Simulation summary

c-Si, Pt_Si-N_Si complex, net spin 0 μB at charge +1 and 1 μB at charge 0
functional: HSE06
remark: one charge is never the lowest (negative U); such values missed their lab check
ΔE_rel at q = +1, initial geometry q = 0: 0.12 eV
Huang–Rhys factor S for relaxation in charge state +1 from the geometry of charge state 0: 5.4
effective vibrational energy ħΩ of the charge +1 state along the +1/0 configuration coordinate: 22 meV
ΔE_rel at q = 0, initial geometry q = +1: 0.12 eV
Huang–Rhys factor S for relaxation in charge state 0 from the geometry of charge state +1: 5.4
effective vibrational energy ħΩ of the charge 0 state along the +1/0 configuration coordinate: 22 meV

w-AlN, V_N-Ga_Al complex, net spin 1 μB at charge 0 and 0 μB at charge -1, in a metastable form at charge 0
functional: DD-r²SCAN
remark: a lower electronic state was found; such values missed their lab check
ΔE_rel at q = 0, initial geometry q = -1: 0.84 eV
Huang–Rhys factor S for relaxation in charge state 0 from the geometry of charge state -1: 16
effective vibrational energy ħΩ of the charge 0 state along the 0/-1 configuration coordinate: 46 meV
ΔE_rel at q = -1, initial geometry q = 0: 0.81 eV
Huang–Rhys factor S for relaxation in charge state -1 from the geometry of charge state 0: 15
effective vibrational energy ħΩ of the charge -1 state along the 0/-1 configuration coordinate: 47 meV

beta-Ga₂O₃ (C2/m), vanadium-for-Ga substitution, on the Ga site with 6 O neighbours at a mean 2.00 Å, net spin 1 μB at charge +1 and 2 μB at charge 0
functional: HSE06
remark: such values missed their lab check
ΔE_rel at q = +1, initial geometry q = 0: 0.99 eV
Huang–Rhys factor S for relaxation in charge state +1 from the geometry of charge state 0: 16
effective vibrational energy ħΩ of the charge +1 state along the +1/0 configuration coordinate: 56 meV
ΔE_rel at q = 0, initial geometry q = +1: 1.02 eV
Huang–Rhys factor S for relaxation in charge state 0 from the geometry of charge state +1: 17
effective vibrational energy ħΩ of the charge 0 state along the +1/0 configuration coordinate: 54 meV

zinc-blende GaAs, Hᵢ-N_As complex, net spin 0 μB at charge +1 and 1 μB at charge 0
functional: r2SCAN
remark: such values missed their lab check
ΔE_rel at q = +1, initial geometry q = 0: 0.41 eV
Huang–Rhys factor S for relaxation in charge state +1 from the geometry of charge state 0: 27
effective vibrational energy ħΩ of the charge +1 state along the +1/0 configuration coordinate: 15 meV
ΔE_rel at q = 0, initial geometry q = +1: 0.33 eV
Huang–Rhys factor S for relaxation in charge state 0 from the geometry of charge state +1: 20
effective vibrational energy ħΩ of the charge 0 state along the +1/0 configuration coordinate: 16 meV

ZnGaInO₄ (P2/m), Si_Ga-N_O complex, with its cations ordered, on the O site with 2 Ga + 2 Zn neighbours at a mean 2.03 Å, net spin 0 μB at charge +2 and 1 μB at charge +1, in a metastable form at charge +2
functional: HISS
remark: a lower electronic state was found; from an extrapolated curve; such values missed their lab check
ΔE_rel at q = +1, initial geometry q = +2: 5.23 eV

rutile SnO₂ (P4₂/mnm), Sc_Sn defect, net spin 1 μB at charge 0 and 0 μB at charge -1
functional: HSE06
remark: from an extrapolated curve; such values missed their lab check
ΔE_rel at q = 0, initial geometry q = -1: 1.04 eV
Huang–Rhys factor S for relaxation in charge state 0 from the geometry of charge state -1: 32

c-BP, Sr_B defect
functional: r²SCAN with HSE06 band edges
remark: not converged with the cell's size; unreliable, as a larger cell changes the relaxation energy greatly; this method missed its lab check on levels
relaxation energy E_rel (hole capture, initial charge -1): 0.16 eV
average phonon energy ⟨ħω⟩ for hole trapping at a defect of charge -1: 52 meV

4H-SiC (P6₃mc), Mg_Si-Mg_Si complex, on the hexagonal site of Si and the quasi-cubic site of Si, net spin 2 μB at charge 0 and 3 μB at charge -1, in a metastable form at charge -1
functional: HISS
remark: the spin is unsure; may be a broken-symmetry spin state; such values missed their lab check
ΔE_rel at q = 0, initial geometry q = -1: 0.43 eV
Huang–Rhys factor S for relaxation in charge state 0 from the geometry of charge state -1: 6.0
effective vibrational energy ħΩ of the charge 0 state along the 0/-1 configuration coordinate: 64 meV
ΔE_rel at q = -1, initial geometry q = 0: 0.45 eV
Huang–Rhys factor S for relaxation in charge state -1 from the geometry of charge state 0: 6.0
effective vibrational energy ħΩ of the charge -1 state along the 0/-1 configuration coordinate: 68 meV

m-HfO₂, V_O-Ti_Hf complex, on the O site with 3 Hf neighbours at a mean 2.08 Å, net spin 2 μB at charge 0 and 1 μB at charge -1, in a metastable form at charge -1
functional: r2SCAN
remark: the spin is unsure; such values missed their lab check
ΔE_rel at q = 0, initial geometry q = -1: 0.94 eV
Huang–Rhys factor S for relaxation in charge state 0 from the geometry of charge state -1: 31
effective vibrational energy ħΩ of the charge 0 state along the 0/-1 configuration coordinate: 24 meV
ΔE_rel at q = -1, initial geometry q = 0: 0.81 eV
Huang–Rhys factor S for relaxation in charge state -1 from the geometry of charge state 0: 27
effective vibrational energy ħΩ of the charge -1 state along the 0/-1 configuration coordinate: 22 meV

cubic Y₂O₃ (Ia3̄), V_Y defect, on the Y site with 6 O neighbours at a mean 2.28 Å, net spin 2 μB at charge +1 and 1 μB at charge 0
functional: HISS
remark: such values missed their lab check
ΔE_rel at q = +1, initial geometry q = 0: 1.37 eV
Huang–Rhys factor S for relaxation in charge state +1 from the geometry of charge state 0: 36
effective vibrational energy ħΩ of the charge +1 state along the +1/0 configuration coordinate: 34 meV
ΔE_rel at q = 0, initial geometry q = +1: 1.43 eV
Huang–Rhys factor S for relaxation in charge state 0 from the geometry of charge state +1: 35
effective vibrational energy ħΩ of the charge 0 state along the +1/0 configuration coordinate: 37 meV

wurtzite GaN (P63mc), Al on Ga's site next to Fe on Ga's site, net spin 5 μB at charge 0 and 4 μB at charge -1
functional: HSE06
remark: such values missed their lab check
ΔE_rel at q = 0, initial geometry q = -1: 0.56 eV
Huang–Rhys factor S for relaxation in charge state 0 from the geometry of charge state -1: 7.8
effective vibrational energy ħΩ of the charge 0 state along the 0/-1 configuration coordinate: 67 meV
ΔE_rel at q = -1, initial geometry q = 0: 0.54 eV
Huang–Rhys factor S for relaxation in charge state -1 from the geometry of charge state 0: 7.9
effective vibrational energy ħΩ of the charge -1 state along the 0/-1 configuration coordinate: 63 meV

bixbyite In₂O₃, V_O-N_O complex, net spin 1 μB at charge +2 and 0 μB at charge +1, in a metastable form at charge +2
functional: r2SCAN
remark: one charge is never the lowest (negative U); from an extrapolated curve; such values missed their lab check
ΔE_rel at q = +2, initial geometry q = +1: 0.59 eV
Huang–Rhys factor S for relaxation in charge state +2 from the geometry of charge state +1: 19

alpha-MoTe₂, Ruᵢ defect
functional: HSE06
remark: a lower state may be missing; unreliable, as a larger cell changes the relaxation energy greatly; this method missed its lab check on levels
relaxation energy E_rel (hole capture, initial charge -1): 0.36 eV
average phonon energy ⟨ħω⟩ for hole trapping at a defect of charge -1: 22 meV

anatase TiO₂, V_Ti defect, net spin 2 μB at charge 0 and 1 μB at charge -1, in a metastable form at charge 0
functional: HISS
remark: one charge is never the lowest (negative U); such values missed their lab check
ΔE_rel at q = 0, initial geometry q = -1: 1.70 eV
ΔE_rel at q = -1, initial geometry q = 0: 2.25 eV

β-Si₃N₄, V_N-P_Si complex, on the N site with 3 Si neighbours at a mean 1.74 Å, net spin 0 μB at charge 0 and 1 μB at charge -1
functional: HISS
remark: one charge is never the lowest (negative U); such values missed their lab check
ΔE_rel at q = 0, initial geometry q = -1: 1.17 eV
Huang–Rhys factor S for relaxation in charge state 0 from the geometry of charge state -1: 20
effective vibrational energy ħΩ of the charge 0 state along the 0/-1 configuration coordinate: 51 meV
ΔE_rel at q = -1, initial geometry q = 0: 1.06 eV
Huang–Rhys factor S for relaxation in charge state -1 from the geometry of charge state 0: 19
effective vibrational energy ħΩ of the charge -1 state along the 0/-1 configuration coordinate: 51 meV

CuAu-I ordered GaInAs₂ (P4̄m2), Pd_Ga defect, net spin 1 μB at charge 0 and 0 μB at charge -1
functional: HISS
remark: such values missed their lab check
ΔE_rel at q = 0, initial geometry q = -1: 0.18 eV
Huang–Rhys factor S for relaxation in charge state 0 from the geometry of charge state -1: 18
effective vibrational energy ħΩ of the charge 0 state along the 0/-1 configuration coordinate: 10 meV
ΔE_rel at q = -1, initial geometry q = 0: 0.14 eV
Huang–Rhys factor S for relaxation in charge state -1 from the geometry of charge state 0: 15
effective vibrational energy ħΩ of the charge -1 state along the 0/-1 configuration coordinate: 8 meV

tetragonal TiSrO₃, Zn_Ti defect, net spin 0 μB at charge 0 and 1 μB at charge -1
functional: HSE06
remark: one charge is never the lowest (negative U); depends on the cell's size; may include a distortion of the host itself; from an extrapolated curve; such values missed their lab check
ΔE_rel at q = 0, initial geometry q = -1: 3.11 eV
ΔE_rel at q = -1, initial geometry q = 0: 4.10 eV

hexagonal La₂O₃, Fe_La defect, net spin 4 μB at charge -1 and 3 μB at charge -2
functional: HSE06
remark: it has rearranged away from the named sites; from an extrapolated curve; such values missed their lab check
ΔE_rel at q = -2, initial geometry q = -1: 1.51 eV

α-Al2O3 (R-3c), Re on Al's site, net spin 1 μB at charge -1 and 0 μB at charge -2
functional: DD-r²SCAN
remark: such values missed their lab check
ΔE_rel at q = -1, initial geometry q = -2: 1.25 eV
Huang–Rhys factor S for relaxation in charge state -1 from the geometry of charge state -2: 19
effective vibrational energy ħΩ of the charge -1 state along the -1/-2 configuration coordinate: 56 meV
ΔE_rel at q = -2, initial geometry q = -1: 1.21 eV
Huang–Rhys factor S for relaxation in charge state -2 from the geometry of charge state -1: 19
effective vibrational energy ħΩ of the charge -2 state along the -1/-2 configuration coordinate: 54 meV

HfZrO4 (Pc), Ti on Hf's site, net spin 2 μB at charge +2 and 1 μB at charge +1
functional: r2SCAN
remark: the same atoms are lower as another defect; one charge would lose its carrier to a band; from an extrapolated curve; such values missed their lab check
ΔE_rel at q = +2, initial geometry q = +1: 0.84 eV
Huang–Rhys factor S for relaxation in charge state +2 from the geometry of charge state +1: 23

MgO (Fm3̄m), Ge_Mg defect, net spin 1 μB at charge +1 and 0 μB at charge 0
functional: DD-r²SCAN
remark: one charge is never the lowest (negative U); such values missed their lab check
ΔE_rel at q = +1, initial geometry q = 0: 1.66 eV
Huang–Rhys factor S for relaxation in charge state +1 from the geometry of charge state 0: 26
effective vibrational energy ħΩ of the charge +1 state along the +1/0 configuration coordinate: 59 meV
ΔE_rel at q = 0, initial geometry q = +1: 1.78 eV
Huang–Rhys factor S for relaxation in charge state 0 from the geometry of charge state +1: 29
effective vibrational energy ħΩ of the charge 0 state along the +1/0 configuration coordinate: 56 meV

zinc-blende ZnS (F4̄3m), Pb_Zn defect, net spin 0 μB at charge +2 and 1 μB at charge +1
functional: r2SCAN
remark: such values missed their lab check
ΔE_rel at q = +2, initial geometry q = +1: 0.39 eV
Huang–Rhys factor S for relaxation in charge state +2 from the geometry of charge state +1: 13
effective vibrational energy ħΩ of the charge +2 state along the +2/+1 configuration coordinate: 29 meV
ΔE_rel at q = +1, initial geometry q = +2: 0.50 eV
Huang–Rhys factor S for relaxation in charge state +1 from the geometry of charge state +2: 16
effective vibrational energy ħΩ of the charge +1 state along the +2/+1 configuration coordinate: 30 meV

alpha-quartz SiO2 (P3221), Mg on Si's site next to P on Si's site, net spin 0 μB at charge +1 and 1 μB at charge 0, in a metastable form at charge 0
functional: r2SCAN
remark: it has rearranged away from the named sites; the spin is unsure; one charge would lose its carrier to a band; from an extrapolated curve; such values missed their lab check
ΔE_rel at q = +1, initial geometry q = 0: 0.56 eV

zinc-blende SiGe, V_Ge-V_Ge complex, an ordered alloy, net spin 1 μB at charge -1 and 0 μB at charge -2
functional: r2SCAN
remark: the same atoms are lower as another defect; such values missed their lab check
ΔE_rel at q = -1, initial geometry q = -2: 0.08 eV
Huang–Rhys factor S for relaxation in charge state -1 from the geometry of charge state -2: 6.6
effective vibrational energy ħΩ of the charge -1 state along the -1/-2 configuration coordinate: 12 meV
ΔE_rel at q = -2, initial geometry q = -1: 0.16 eV
Huang–Rhys factor S for relaxation in charge state -2 from the geometry of charge state -1: 10
effective vibrational energy ħΩ of the charge -2 state along the -1/-2 configuration coordinate: 15 meV

monoclinic ZrO2 (P21/c), Pt on Zr's site, net spin 0 μB at charge -2 and 1 μB at charge -3
functional: DD-r²SCAN
remark: one charge is never the lowest (negative U); such values missed their lab check
ΔE_rel at q = -2, initial geometry q = -3: 1.67 eV
Huang–Rhys factor S for relaxation in charge state -2 from the geometry of charge state -3: 32
effective vibrational energy ħΩ of the charge -2 state along the -2/-3 configuration coordinate: 49 meV
effective vibrational energy ħΩ of the charge -3 state along the -2/-3 configuration coordinate: 39 meV

sinoite (Si₂N₂O), F_O defect, net spin 0 μB at charge +1 and 1 μB at charge 0
functional: r2SCAN
remark: one charge is never the lowest (negative U); from an extrapolated curve; such values missed their lab check
ΔE_rel at q = 0, initial geometry q = +1: 3.13 eV

wurtzite ZnO (P63mc), Fe on Zn's site, net spin 5 μB at charge +1 and 4 μB at charge 0
functional: HSE06
remark: such values missed their lab check
ΔE_rel at q = +1, initial geometry q = 0: 0.95 eV
Huang–Rhys factor S for relaxation in charge state +1 from the geometry of charge state 0: 16
effective vibrational energy ħΩ of the charge +1 state along the +1/0 configuration coordinate: 59 meV
effective vibrational energy ħΩ of the charge 0 state along the +1/0 configuration coordinate: 53 meV
emission FWHM at 0 K for hole capture in charge state 0: 0.55 eV

C (Fd-3m), Ag on C's site, net spin 2 μB at charge +1 and 3 μB at charge 0
functional: HISS
remark: the spin is unsure; such values missed their lab check
ΔE_rel at q = +1, initial geometry q = 0: 0.18 eV
Huang–Rhys factor S for relaxation in charge state +1 from the geometry of charge state 0: 4.9
effective vibrational energy ħΩ of the charge +1 state along the +1/0 configuration coordinate: 36 meV
ΔE_rel at q = 0, initial geometry q = +1: 0.16 eV
Huang–Rhys factor S for relaxation in charge state 0 from the geometry of charge state +1: 4.8
effective vibrational energy ħΩ of the charge 0 state along the +1/0 configuration coordinate: 33 meV

wurtzite BeO (P6₃mc), V_O defect, net spin 0 μB at charge -2 and 1 μB at charge -3
functional: r2SCAN
remark: a lower electronic state was found; one charge is never the lowest (negative U); such values missed their lab check
ΔE_rel at q = -2, initial geometry q = -3: 2.21 eV
ΔE_rel at q = -3, initial geometry q = -2: 1.35 eV

zircon-type HfSiO₄, Cu_Hf defect, net spin 4 μB at charge +1 and 3 μB at charge 0
functional: HISS
remark: the same atoms are lower as another defect; the spin is unsure; a lower electronic state was found; such values missed their lab check
ΔE_rel at q = +1, initial geometry q = 0: 1.45 eV
Huang–Rhys factor S for relaxation in charge state +1 from the geometry of charge state 0: 41
effective vibrational energy ħΩ of the charge +1 state along the +1/0 configuration coordinate: 30 meV
ΔE_rel at q = 0, initial geometry q = +1: 1.48 eV
Huang–Rhys factor S for relaxation in charge state 0 from the geometry of charge state +1: 41
effective vibrational energy ħΩ of the charge 0 state along the +1/0 configuration coordinate: 31 meV

zinc-blende BAs, Li_B defect
functional: r²SCAN with HSE06 band edges
remark: unreliable, as a larger cell changes the relaxation energy greatly
relaxation energy E_rel (hole capture, initial charge -2): 0.13 eV
average phonon energy ⟨ħω⟩ for hole trapping at a defect of charge -2: 66 meV

cubic CdTe, Ni_Cd defect, net spin 2 μB at charge 0 and 1 μB at charge -1
functional: DD-r²SCAN
remark: such values missed their lab check
ΔE_rel at q = 0, initial geometry q = -1: 0.17 eV
Huang–Rhys factor S for relaxation in charge state 0 from the geometry of charge state -1: 16
effective vibrational energy ħΩ of the charge 0 state along the 0/-1 configuration coordinate: 9 meV
ΔE_rel at q = -1, initial geometry q = 0: 0.17 eV
Huang–Rhys factor S for relaxation in charge state -1 from the geometry of charge state 0: 16
effective vibrational energy ħΩ of the charge -1 state along the 0/-1 configuration coordinate: 9 meV